the gas-phase dissociative electron attachment e⁻ + NbF4(NHtBu) → NbF3(NHtBu) + F⁻ by ωB97M-V//ωB97X-D3(BJ) (remark: not checked against measurements) => 0 K thermochemical threshold energy 1.86 eV
CH$_{3}$CH$_{2}$I* → CH$_{2}$CH$_{2}$I* + H* on Mo(110) already carrying 5.3 × 10¹⁴ Br adatoms/cm², A = 1.12 nm² by r2SCAN+rVV10//rev-vdW-DF2 (remark: not checked against measurements; the layer rearranges into a higher form than its reference, and a lower one may exist; an adsorbed state may be short-lived) => ΔE of reaction with adsorbates at infinite separation 0.12 eV